Calculated properties

Calculations on BiCsGeI6 in P312, trigonal with DFT (PBEsol) yield a volume of 49 Å³/atom.